DFT results

NdFeO<sub>3</sub> perovskite; DFT (r2SCAN); density: 6.95 g/cm³; energy above competing phases: -25 meV/atom [observed: density = 7.01 g/cm³ (orthorhombic)]
ScHfGe4 in Amm2; DFT (r2SCAN); density: 7.88 g/cm³; energy above competing phases: -7 meV/atom; cohesive energy: 4.87 eV/atom; states at Fermi level: 0.26 per eV per atom